DFT results

DFT (PBEsol) predicts that the (012) surface of Hf3ON (space group Fddd) has a surface energy of 1.83 J/m^2.
r2SCAN+rVV10 gives cubic As1 P1 Pt1 (space group P213, no. 198) a largest principal effective mass of holes of 0.23 m₀, a vertical energy spacing from the valence band edge to the next band below of 0.91 eV, a minimum splitting between the top two valence bands near the VBM of 0.55 eV and a magnitude of the exchange splitting of the valence band edge of 0.00 eV.
DFT (r2SCAN) predicts that tetragonal Au3 Cu1 Si2 Te8 Zn2 (space group P-4, no. 81) has an incompressibility of 55 GPa.
r2SCAN+U predicts that AgCu3O2 (space group Cmce) has a formation enthalpy of -0.49 eV atom⁻¹.
DFT (PBEsol) predicts that tetragonal Bi1 Ca4 Pb2 (space group I-42d, no. 122) has a volume of 31.4 Å^3/atom.
r2SCAN+rVV10 gives monoclinic As1 Ga3 S3 (space group Cm, no. 8) a mass density of 4.20 g cm⁻³, a formation energy ΔE_cp relative to the most competing phases of 25 meV/atom and an atomization energy per atom of 3.74 eV atom⁻¹.
r2SCAN+rVV10 gives monoclinic Ag1 Al1 Hg1 Mg1 O4 (space group P2/m, no. 10) a volume of 11.7 Å^3/atom.
DFT (r2SCAN) predicts that orthorhombic Cd1 O2 Zn1 (space group Pmc21, no. 26) has a volume of 13.6 Å^3/atom.